Computed values

Task: estimate the r²SCAN result for trigonal N4Nb2TaV (11-20) [P3m1] (slab thickness = 4.3 Å) (remark: doubtful: the cells may be in different spin or electronic states, so their differences needn't come from the stated change).
Answer: DOS within ~0.2 eV of E_F 0.683 states/eV per atom

Task: estimate the DFT-LDA result for the (001) surface of CoAl12 [Im-3] (11.1 Å film) (remark: doubtful: the k-mesh, or the interpolation on it, may be too coarse).
Answer: DOS within ~0.2 eV of E_F 0.399 states/eV per atom

Q: What does HISS give for the (001) surface of Mg4Co [C2/c] (11.7 Å film)?
A: The DOS within ~0.2 eV of E_F is 0.365 states/eV per atom, the spin polarization around the Fermi energy is 4.25 % and the maximum local spin moment is 1.881 Bohr magnetons.

Task: estimate the r²SCAN result for rhombohedral Ag3Pt2 (10-11) [R-3m] (slab thickness = 4.8 Å).
Answer: DOS within ~0.2 eV of E_F 0.458 states/eV per atom

Q: What does rMS-RPBEl give for cubic MgPdPtZr (110) [F-43m] (slab thickness = 13.7 Å) (remark: doubtful)?
A: The DOS within ~0.2 eV of E_F is 0.628 states/eV per atom.

Q: What does DFT-LDA give for tetragonal CaRhSb2 [P4/nmm] (remark: doubtful)?
A: The DOS within ~0.2 eV of E_F is 0.723 states/eV per atom.

Task: estimate the r2SCAN+SOC result for ScHfAu4 [C2/m].
Answer: DOS within ~0.2 eV of E_F 0.173 states/eV per atom

Q: What does GGA-PBEsol give for the (100) face of orthorhombic trinickel aluminide (Ni3Al) [Pmmn] (slab thickness = 4.0 Å)?
A: The DOS within ~0.2 eV of E_F is 1.588 states/eV per atom.

Q: What does GGA-PBEsol give for tetragonal AgIn4Mg5 (110) [P4/mmm] (slab thickness = 6.9 Å)?
A: The DOS within ~0.2 eV of E_F is 0.564 states/eV per atom.

Q: What does optB88-vdW give for hexagonal MnSn2Y6 (10-10) [P-62m] (slab thickness = 14.0 Å)?
A: The DOS within ~0.2 eV of E_F is 0.920 states/eV per atom, the spin polarization around the Fermi energy is -31.99 % and the maximum local spin moment is 2.793 Bohr magnetons.

Q: What does HSE give for cubic IrMoTaTi (110) [F-43m] (slab thickness = 4.4 Å)?
A: The DOS within ~0.2 eV of E_F is 0.558 states/eV per atom.

Task: estimate the r²SCAN result for tetragonal AgIn4La5 (110) [P4/mmm] (slab thickness = 7.8 Å).
Answer: DOS within ~0.2 eV of E_F 1.182 states/eV per atom

Q: What does HSE give for RuCo2Ni2Al5 [Cm]?
A: The DOS within ~0.2 eV of E_F is 0.171 states/eV per atom, the spin polarization around the Fermi energy is 10.79 % and the maximum local spin moment is 1.485 Bohr magnetons.

Q: What does r²SCAN give for monoclinic BiHfO6Sr2 (010) [P21/c] (slab thickness = 6.0 Å) (remark: doubtful: a missing or small moment may come from starting with too little spin, or none)?
A: The DOS within ~0.2 eV of E_F is 0.383 states/eV per atom.

Task: estimate the HSE03 result for tetragonal CuGe2SrZn (100) [P4/nmm] (slab thickness = 6.4 Å) (remark: doubtful).
Answer: DOS within ~0.2 eV of E_F 0.393 states/eV per atom

Task: estimate the GGA-PBEsol result for rhombohedral Co4Ga3Zn (11-20) [R-3m] (slab thickness = 4.0 Å).
Answer: DOS within ~0.2 eV of E_F 1.365 states/eV per atom, spin polarization around the Fermi energy -61.36 % and maximum local spin moment 1.260 Bohr magnetons

Q: What does v2-sregTM give for the (11-20) surface of PtAgBi2 [P-3m1] (8.9 Å film)?
A: The DOS within ~0.2 eV of E_F is 0.477 states/eV per atom.

Q: What does GGA-PBEsol give for orthorhombic GeOZr3 (110) [Cmcm] (slab thickness = 6.7 Å)?
A: The DOS within ~0.2 eV of E_F is 0.880 states/eV per atom.

Q: What does HSE give for orthorhombic Fe2MnNi3 (110) [Amm2] (slab thickness = 6.1 Å)?
A: The DOS within ~0.2 eV of E_F is 0.179 states/eV per atom, the spin polarization around the Fermi energy is 8.14 % and the maximum local spin moment is 4.092 Bohr magnetons.

Q: What does r²SCAN give for a (0001) film of Ag4Cu (about 11 Å thick ({111} on the underlying cubic axes))?
A: The DOS within ~0.2 eV of E_F is 0.265 states/eV per atom.

Q: What does vdW-DF3-opt1 give for the (001) surface of CaInF6 [Fm-3m] (12.9 Å film)?
A: The DOS within ~0.2 eV of E_F is 2.002 states/eV per atom.

Q: What does HSE give for monoclinic Co2Ni3Pt4 (001) [C2/m] (slab thickness = 12.8 Å)?
A: The DOS within ~0.2 eV of E_F is 0.334 states/eV per atom, the spin polarization around the Fermi energy is -23.78 % and the maximum local spin moment is 2.341 Bohr magnetons.

Task: estimate the AM05 result for the (11-20) surface of Ni2In3 [P-3m1] (8.7 Å film).
Answer: DOS within ~0.2 eV of E_F 0.478 states/eV per atom

Task: estimate the GGA-PBEsol result for rhombohedral AgAl4Co2 [R-3m].
Answer: DOS within ~0.2 eV of E_F 0.550 states/eV per atom, spin polarization around the Fermi energy -26.08 %, G_VRH 53.69 GPa, Hill-averaged Young's modulus 141.1 GPa, stiffness matrix element C11 205.3 GPa and stiffness matrix element C12 99.73 GPa

Task: estimate the OFR2 result for a slab cut parallel to the (110) plane of NbTaTi3 (film thickness ~10 Å, plane indexed on the ordered lattice).
Answer: DOS within ~0.2 eV of E_F 1.600 states/eV per atom

Task: estimate the r2SCAN+rVV10 result for trigonal CoFe2 (10-10) [P-3m1] (slab thickness = 10.3 Å).
Answer: DOS within ~0.2 eV of E_F 0.436 states/eV per atom, spin polarization around the Fermi energy -40.19 % and maximum local spin moment 3.127 Bohr magnetons

Task: estimate the GGA-PBEsol result for the (100) surface of WRhPt [I4mm] (11.0 Å film).
Answer: DOS within ~0.2 eV of E_F 0.921 states/eV per atom

Task: estimate the r2SCAN+SOC result for hexagonal CuPY (11-20) [P-6m2] (slab thickness = 11.7 Å) (remark: doubtful).
Answer: DOS within ~0.2 eV of E_F 0.554 states/eV per atom

Q: What does PBEsol+D3(BJ) give for tetragonal LiN2U (001) [I41/amd] (slab thickness = 8.3 Å)?
A: The DOS within ~0.2 eV of E_F is 1.005 states/eV per atom, the spin polarization around the Fermi energy is 97.48 % and the maximum local spin moment is 0.855 Bohr magnetons.

Task: estimate the r²SCAN result for monoclinic La3NSeTe (010) [P21/m] (slab thickness = 8.4 Å).
Answer: DOS within ~0.2 eV of E_F 0.714 states/eV per atom

Task: estimate the mBEEF result for orthorhombic BaGa2Mg5 (100) [Immm] (slab thickness = 11.2 Å).
Answer: DOS within ~0.2 eV of E_F 0.469 states/eV per atom

Task: estimate the HSE result for trigonal Ag2Pt3 (0001) [P-3m1] (slab thickness = 11.8 Å).
Answer: DOS within ~0.2 eV of E_F 0.298 states/eV per atom